| formula | system | method | remark | result |
|---|---|---|---|---|
| gas-phase dissociative ionization e⁻ + RhCp(py) → RhCp⁺ + pyridine + 2 e⁻ | py: pyridine | PBE0-D3(BJ)//ωB97X-D3(BJ) | not checked against measurements | thermochemical threshold at 0 K 8.58 eV |
| mono-F-terminated Si(111), one F per top-layer Si | etch step F2(g) → F (on a further Si) + F (on its neighbour Si and a further Si), with the surface's Si-Si parted (the first reaction of F2 near the Si-Si back bond of (*Si)3SiF), surface unit cell of 1.15 nm² | transition-state theory on rev-vdW-DF2//r2SCAN+rVV10 | r2SCAN+rVV10 missed its lab check on barriers; another bond may react more easily | log10(rate/s⁻¹) per free site, from the gas at 1 Torr and 25 °C 0.2; log10(rate/s⁻¹) per free site, from the gas at 1 Torr and 250 °C 1.5; log10(rate/s⁻¹) per free site, from the gas at 1 Torr and 600 °C 2.4 |
| Ca/Ta co-substituted Pca2₁ ZrO2 (Ca on 3.12% of cation sites, Ta on 6.25% of cation sites) | cell and ions relaxed to zero stress, single Zr29Ta2CaO64 SQS cell | HSE06 | not checked against measurements | arithmetic mean of the Voigt and Reuss bulk moduli 201 GPa; VRH shear modulus 106 GPa |
| reaction cyclo[C(CHC)CHCHCHCH]* → CHCHCHC(CH)CHC* on Ru(0001) precovered with 3.9 O per nm² | 1.02 nm² surface supercell | rev-vdW-DF2 | this method missed its lab check on clean surfaces' barriers; the layer rearranges into a higher form than its reference, and a lower one may exist | forward barrier Ea,fwd, referenced to the adsorbed reactant 1.13 eV; reverse activation barrier from the adsorbed product 0.49 eV |